Al4NPSb2 (space group Pm)
functional: r²SCAN
cell volume per atom: 21 Å3/atom

C15b Laves phase SnCu4Mg, +1% biaxial strain in the (001) plane
functional: r²SCAN
remark: without LO-TO splitting
top zone-centre optical mode: 303 cm⁻¹

MnP-type NiSi, +1% uniaxial strain along [100]
functional: GGA-PBEsol
average DOS within approximately ±0.2 eV of the Fermi level: 0.244 states/eV per atom
E_strain: 0.649 meV atom⁻¹
axial stress under uniaxial loading (tensile positive): 1.923 GPa

yttrium scandium oxide YScO4 (space group Cm), +2% biaxial strain in the (010) plane
functional: r²SCAN
lattice constant a: 6.821 Å
unit-cell parameter b: 3.483 Å
lattice parameter c: 6.064 Å
crystallographic density D_x: 4.587 g/cm^3
avg. NN distance r_NN: 1.938 Å
shortest Y–X distance (X in the first shell): 2.223 Å

AsF3 (space group Cmcm)
functional: PET-OMat-S+D3(BJ) (machine-learned potential)
cell volume per atom: 14 Å3/atom

intermetallic BaSrAg2Ga2 (space group P-3m1)
functional: MACE-MPA-0 (machine-learned potential)
formation enthalpy: -0.3 eV per atom

AgCsPo (space group P4/nmm)
functional: HSE06
calculated band gap: 1.0 eV

Ag (space group R-3m)
functional: GGA-PBEsol
ρ_0λ along c: 8.764 10⁻¹⁶ Ω m²

Ni4ZrTiHfSb4 (space group I-4)
functional: B3PW91
calculated band gap: 1.4 eV

NaK2P (space group Fm-3m)
functional: GGA-PBEsol
remark: doubtful: the gap is so narrow that the bands may be inverted
electron band mass: 0.08 m_0

N2S3O (space group Cc), at 4 GPa
functional: MACE-MPA-0+D3(BJ) (machine-learned potential)
remark: doubtful: it relaxed to a cell whose proportions differ from the given one's by over 8%
cell volume per atom: 16 Å3/atom

MnS (space group I-4m2)
functional: B3LYP
calculated band gap: 3.9 eV

rock-salt SrO (space group Fm-3m), +0.5% uniaxial strain along [110]
functional: HSE06
calculated E_g (direct): 4.875 eV
measured: unstrained SrO (NaCl type, Fm-3m): smallest direct gap = 5.79 eV (single crystal, 2 K, direct gap at X point)

intermetallic VPd5 (space group Cmmm)
functional: HSE06
remark: without LO-TO splitting
top zone-centre optical mode: 218 cm⁻¹

In2As2STe5 (space group R3m), on the lattice of Bi2As2STe5
functional: BEEF-vdW
calculated band gap: 0.3 eV

Sn2Pb3SeTe4 (space group R3m)
functional: GGA-PBEsol
lattice constant a: 4.463 Å
lattice parameter c: 54.68 Å
crystallographic density D_x: 7.649 g/cm^3
avg. NN distance r_NN: 3.133 Å

Zr2PbGeS6Se2 (space group Cm), at 1.5 GPa
functional: PET-OMat-S+D3(BJ) (machine-learned potential)
minimum optical phonon frequency ω_min at the Γ point (imaginary modes negative): 37.63 cm⁻¹

copper mercury arsenide CuHgAs (space group P63mc)
functional: PET-MAD-S 1.6 (machine-learned potential)
remark: without LO-TO splitting
top zone-centre optical mode: 208 cm⁻¹

titanium vanadium tungsten nitride TiVW2N2 (space group Imm2)
functional: LDA
formation enthalpy: -0.9 eV per atom

Mo2Sn2SSe7 (space group P3m1), on the lattice of Ti2Mo2SSe7
functional: r2SCAN+SOC
average DOS within approximately ±0.4 eV of the Fermi level: 0.303 states/eV per atom

barium iridium rhodium oxide BaIrRhO6 (space group P312), +0.5% uniaxial strain along [0001]
functional: HSE06
remark: doubtful
calculated E_g (direct): 0.721 eV

titanium rhodium germanide TiRh2Ge2 (space group I4/mmm), +3% biaxial strain in the (001) plane
functional: HSE06
average DOS within approximately ±0.2 eV of the Fermi level: 0.446 states/eV per atom
E_strain: 22.77 meV atom⁻¹
avg. in-plane stress (+ = tension): 7.170 GPa

PbSnS2 (space group C2/m)
functional: LDA
formation enthalpy: -0.5 eV per atom

lanthanum platinum zinc silicide La2PtZnSi2 (space group P-6m2)
functional: r²SCAN
average DOS within approximately ±0.2 eV of the Fermi level: 0.727 states/eV per atom
Drude ħω_p (rms average over x, y and z): 2.474 eV
ω_p (basal plane): 2.817 eV
unscreened plasma frequency along c: 1.575 eV
bulk resistivity × MFP, directional mean: 21.91 10⁻¹⁶ Ω m²
ρλ perpendicular to the c-axis: 18.09 10⁻¹⁶ Ω m²